Crystal & Space group & System & Functional & Remark & Result \\
\hline
FrPtF6 & R-3m & +2% biaxial strain in the (0001) plane & HSE06 & doubtful: the cell isn't fully relaxed & volume 21 Å³/atom \\
CoCsSe$_2$ & No. 12 & - & HSE06 & - & highest zone-centre vibration of the computed cell 285.0 cm⁻¹ \\
Li2Sn2BrCl5 & P1 & - & r2SCAN+rVV10 & - & volume 25 Å³/atom \\
PtNiTe4 & P2/m & - & r2SCAN+D3(BJ) & without LO-TO splitting & highest zone-center phonon frequency 216 cm-1 \\
MoV$_2$O$_8$ & No. 35 & uniaxial strain ∥ [010]: -0.75% & r2SCAN & - & energy relative to the unstrained cell 0.513 meV/atom; uniaxial stress, positive in tension -1.653 GPa \\
AuTa$_2$ & No. 129 & - & MACE-MPA-0 (machine-learned potential) & without LO-TO splitting & highest zone-center phonon frequency 142 cm-1 \\
RuSr$_2$N$_2$ & No. 139 & - & LDA & doubtful: it includes the strain energy of another functional's geometry & formation energy -0.6 eV/atom \\
In$_2$Al$_2$PAsSb$_2$ & No. 8 & - & PBEsol & - & longitudinal speed of sound in a polycrystal 4.431 km/s; transverse speed of sound in a polycrystal 2.427 km/s; elastic Debye temperature 266.2 K \\
MgNb2Ni3 & P4/mmm & +0.8% biaxial strain in the (001) plane & HSEsol & - & calculated band gap 0.0 eV \\
AlZn$_3$Pt$_4$ & No. 139 & - & r2SCAN & - & density of states within about 0.2 eV of the Fermi level 0.202 states/eV per atom \\
FeB-type hafnium monosilicide & - & shear strain of +3.38% between the [010] and [100] directions & WC & - & calculated band gap 0.0 eV \\
CdZnGeO4 & Pmc21 & - & r2SCAN0 & - & calculated smallest direct gap 3.157 eV \\